With GGA-PBEsol, we obtain for MgAg2TiS4 (I-4) a mh* (harmonic average over directions) of 1.010 m_0, a Voigt–Reuss–Hill shear modulus of 11.77 GPa, an E_Hill of 33.32 GPa, a c11 of 78.18 GPa, a c12 of 59.60 GPa and a c13 of 60.15 GPa. Calculations on HfTeSe4 (C2/m) with optB88-vdW yield a mh* (harmonic average over directions) of 0.144 m_0.